| compound | case | method | remark | result |
|---|---|---|---|---|
| Si-N bond breaking by H2O (aqueous, Si3N4 cluster model SiF₃-N(SiH₃)₂) | extra explicit H2O: 4, medium: pure water, mechanism: associative | r2SCAN-D4/SMD//B3LYP-D4 | this method missed its lab check | Gibbs energy change ΔG for forming the prereaction complex from the separated reactants at 25 °C 25.1 kJ/mol; relative Gibbs energy of intermediate 1 (adduct, 25 °C, separated reactants = 0) -1.1 kJ/mol; G(TS2) − G(separated reactants) for H transfer at 25 °C -2.7 kJ/mol; Gibbs energy ΔG of the 2nd intermediate (addition complex) relative to the infinitely separated reactants at 25 °C -3.0 kJ/mol; Gibbs free energy of TS3 (H transfer) relative to the separated reactants at 25 °C 19.6 kJ/mol; ΔG(separated reactants → adduct IM3) at 25 °C 2.0 kJ/mol |
| aqueous oxidation of the Si-Sb bond of SiH2(OH)-SbH2 (a cluster model of antimony-doped silicon) by H2O2 with HCl | extra explicit H2O: 3, etchant: 1 M and preassociated, oxidation: multistep | r2SCAN-D4/SMD//B3LYP-D4 | this method missed its lab check | Gibbs energy change ΔG for forming the prereaction complex from the separated reactants at 25 °C 15.8 kJ/mol; Gibbs free energy of the first transition state (Si-O bond formation and H transfer) relative to the separated reactants at 25 °C 55.6 kJ/mol; ΔG_IM relative to the sum of the isolated reactants (adduct intermediate, T = 25 °C) 45.9 kJ/mol; Gibbs energy of the second transition state relative to the separated reactants, Sb-O forms, Si-Sb breaks, O-O breaks and 3 H transfers, 25 °C 45.5 kJ/mol; Gibbs free energy of the product complex relative to the separated reactants at 25 °C -438.1 kJ/mol |
| wet-etch step in which aqueous OH⁻ breaks the Si-Ge bond of the SiGe cluster model SiH₂(GeH₃)-GeH₃ | without additional explicit water molecules, etchant 1 mol L⁻¹, associative route | r2SCAN-D4/SMD//B3LYP-D4 | this method missed its lab check; with so few waters the separated reactants lie too high, so the etchant seems too reactive | Gibbs energy change ΔG for forming the prereaction complex from the separated reactants at 25 °C 14.2 kJ/mol; G_rel of the 1st TS (forming Si–O bond, 25 °C, zero at separated reactants) 25.1 kJ/mol; relative Gibbs energy of intermediate 1 (adduct, 25 °C, separated reactants = 0) -24.3 kJ/mol; Gibbs free energy of TS2 (Si–Ge bond cleavage) relative to the separated reactants at 25 °C -19.6 kJ/mol; Gibbs free energy of the second intermediate (bond cleaved, new group on the central atom) relative to the separated reactants at 25 °C -53.3 kJ/mol; Gibbs free energy of TS3 (H transfer) relative to the separated reactants at 25 °C -41.1 kJ/mol |
| Si–C bond cleavage in the SiC or SiCO cluster model SiF₃-CH₂CH₂SiH₃ by OH⁻ in aqueous solution | 3 additional explicit H₂O, etchant at 1 mol L⁻¹, associative reaction path | LC-ωPBE-D3(BJ)/SMD//B3LYP-D4 | this method missed its lab check | Gibbs energy change ΔG for forming the prereaction complex from the separated reactants at 25 °C 36.1 kJ/mol; ΔG_IM relative to the sum of the isolated reactants (adduct intermediate, T = 25 °C) -47.4 kJ/mol; relative Gibbs free energy of transition state 2 vs. separated reactants, Si–O bond forming, Si–C bond breaking and H transfer, at 25 °C 95.7 kJ/mol; Gibbs free energy of the product complex relative to the separated reactants at 25 °C -148.4 kJ/mol |